DFT results

Task: estimate the r²SCAN result for Cd₄GeSe₆ in No. 9.
Answer: phononic thermal conductivity κph parallel to the crystallographic a axis at room temperature from the BTE at the r2SCAN level 1.02 W m⁻¹ K⁻¹, b-axis lattice thermal conductivity at room temperature from the Boltzmann transport equation with r2SCAN 0.86 W m⁻¹ K⁻¹, phonon thermal conductivity along the c axis at room temperature from r2SCAN Boltzmann transport calculations 1.02 W m⁻¹ K⁻¹, mean free path above which phonons carry half of the heat at room temperature (Boltzmann transport, r²SCAN) 69.2 nm, average lattice thermal conductivity κL at room temperature without isotope scattering (Boltzmann transport equation, r2SCAN) 0.97 W m⁻¹ K⁻¹ and relative weight of four-phonon processes in the scattering of heat-conducting phonons at room temperature (r2SCAN Boltzmann transport) 20.9 %

Q: What does r²SCAN with the gap of HSE06, with independent particles give for Y₅Mo₂O₁₂ in No. 12?
A: The 193 nm k value of the film is 0.45 and the optical constant n of the film at a wavelength of 193 nm is 2.11.

Q: What does r²SCAN+U give for Ag₂CuP₄O₁₂ in No. 15 (remark: the magnetic order is undecided)?
A: The net magnetization is 0.1 Bohr magnetons per atom.

Q: What does r²SCANh give for Sc₆ReO₁₂ in No. 148?
A: The ΔHf is -3.4 eV per atom.

Task: estimate the r²SCAN result for the (001) surface of CaMo5O8 in P21/c.
Answer: specific surface energy 1.2 J m-2

Q: What does revTPSS give for tetragonal Fe₂B in No. 140?
A: The density is 7.75 g/cm3 and the DOS(EF) is 0.65 per eV per atom.
In the lab, Fe2B (I4/mcm) shows a density of 7.3 g/cm³ (tetragonal).

Task: estimate the r²SCAN result for NaSbTe₂ in No. 166.
Answer: net magnetization 0.0 Bohr magnetons per atom

Task: estimate the TASK result for LiCaAs in Pnma.
Answer: calculated VBM–CBM gap 2.3 eV

Task: estimate the r²SCAN result for AgCuAl₂Se₄(102) in No. 121.
Answer: specific surface energy 0.4 J m-2

Task: estimate the r²SCAN with independent particles and HSE06's gap, at 589 nm result for Bi₂O₂Se in No. 139.
Answer: Δn at 589 nm (for hν < direct Eg) 0.701 and index of refraction at λ = 589 nm (if hν is below the direct bandgap) 3.76

Q: What does PBE0 give for CaHf(BO₃)₂ in No. 148 (remark: without LO-TO splitting)?
A: The maximum zone-center phonon frequency (no LO-TO splitting) is 1268 cm-1.

Task: estimate the linear response in r²SCAN result for Sr₂Mg₅Ag₅ in No. 47.
Answer: electron-phonon coupling parameter λel-ph 0.32

Task: estimate the r²SCAN+rVV10 result for HfTaFe₄(11-21) in No. 164.
Answer: specific surface energy 3.2 J m-2

Q: What does the bands' velocities (r²SCAN, with PBEsol's spin-orbit correction) give for WAlSi in No. 153?
A: The ħω_p (r2SCAN, incl. any SOC correction) is 3.07 eV.

Q: What does r²SCAN with the coupling to phonons give for Sc₄ZrN₅ in No. 71?
A: The r2SCAN Sommerfeld coefficient is 4.17 mJ/(mol K²).

Task: estimate the r²SCAN result for Pd3Se4 in Fd-3m.
Answer: volume 21 Å³/atom

Task: estimate the r²SCAN result for Fe3C-type Pt₃Si.
Answer: intraband plasma energy at the r2SCAN level 2.86 eV, 300 K resistivity of 8-nm-wide square nanowires calculated with the r²SCAN functional 58.2 μΩ-cm, phonon contribution to the electrical resistivity at 77 K (Ziman formula) 7.57 μΩ-cm, r2SCAN Drude scattering time τ at room temperature 16.5 fs, r2SCAN relative temperature coefficient of the electron-phonon resistivity, d(ln ρ)/dT, at room temperature 0.348 % per K and ratio of the largest to the smallest principal resistivity calculated with r2SCAN 1.66

Task: estimate the r²SCAN+U result for Mg3FeSi2O8 in Pmc21 (remark: without LO-TO splitting).
Answer: maximum zone-center phonon frequency (no LO-TO splitting) 985 cm-1

Task: estimate the HSE result for CuCd₂(PO₄)₂ in No. 2.
Answer: phonon MFP at 50% of cumulative κL at room temperature from the HSE06 Boltzmann transport equation 39.4 nm and four-phonon scattering fraction for heat-carrying phonons at room temperature (BTE, HSE06) 13.9 %

Task: estimate the r²SCAN+rVV10 result for the (001) surface of RbKTe in P4/nmm.
Answer: specific surface energy 0.2 J m-2

Q: What does Boltzmann equation in the hybrid HSE06 give for RbCuMnS₂ in No. 67 (temperature: 300)?
A: The mean ratio of phonon linewidth to phonon frequency at room temperature from the Boltzmann equation with HSE06 force constants is 9.15 %.

Task: estimate the HSE result for Ca2ZnAsN in Fmmm.
Answer: volume 18 Å³/atom

Q: What does r²SCAN give for the (110) surface of CsAgO in I4/mmm?
A: The IP is 3.0 eV.

Task: estimate the r²SCAN result for stillwellite-type LaSiBO₅ in No. 144.
Answer: ΔHf -3.2 eV per atom